DFT results

- In6NSb2PAs2 (Cm, monoclinic): r²SCAN mean separation ⟨d⟩ between phosphorus and its 4 closest neighbors 2.593 Å, mean separation ⟨d⟩ between antimony and its 4 closest neighbors 2.811 Å
- ordered HgSn0.5Ge0.5As1.5P0.5 (P1, triclinic): r²SCAN mean separation ⟨d⟩ between phosphorus and its 4 closest neighbors 2.501 Å
- ordered CsMgZn3As0.5P2.5 (Fmm2, orthorhombic): r²SCAN mean separation ⟨d⟩ between phosphorus and its 4 closest neighbors 2.457 Å
- MnRuBiP3 (Pm, monoclinic): r²SCAN mean separation ⟨d⟩ between phosphorus and its 4 closest neighbors 2.374 Å, mean separation ⟨d⟩ between bismuth and its 4 closest neighbors 2.670 Å